| Crystal | System | Functional | Remark | net Hf deposition per ALD cycle at 100 °C [atoms/nm²] | net Si deposition per ALD cycle at 100 °C [atoms/nm²] | net Hf deposition per ALD cycle at 200 °C [atoms/nm²] | net Si deposition per ALD cycle at 200 °C [atoms/nm²] | net Hf deposition per ALD cycle at 300 °C [atoms/nm²] | net Si deposition per ALD cycle at 300 °C [atoms/nm²] |
|---|---|---|---|---|---|---|---|---|---|
| thermal ALD HfSi (substrate: HfSi(210) with b < c < a, termination: Si, pulse order: HfCl4, SiH2Cl2) | doses: 10 Pa for 2 s then 100 Pa for 10 s, with 5 s purges | a mean-field microkinetic model on r2SCAN+rVV10//rev-vdW-DF2 (worse than guessing on published processes) | this model missed its lab check; some by-products' volatility is assumed; no growth of HfSi; that may be false, as this functional puts deposition too far uphill | 0.00 | 0.00 | 0.00 | 0.00 | 0.00 | 0.00 |